Simulation summary

* Fe5Al3 (space group Im-3m), +1% biaxial strain in the (001) plane: GGA-PBEsol near-Fermi-level density of states (DOS, window half-width ≈ 0.2 eV) 0.992 states/eV per atom, spin polarization around the Fermi energy -42.87 %, largest on-site spin moment 2.146 Bohr magnetons, E_MAE (easy axis > 0) 0.008 meV atom⁻¹, uniaxial magnetocrystalline anisotropy constant Ku (positive for easy axis) 0.117 MJ/m³, orbital magnetic moment μL of the most magnetic species 0.032 Bohr magnetons
* Co4RuNi (space group P-6m2): r2SCAN+rVV10 near-Fermi-level density of states (DOS, window half-width ≈ 0.2 eV) 0.786 states/eV per atom, spin polarization around the Fermi energy -40.27 %, largest on-site spin moment 1.895 Bohr magnetons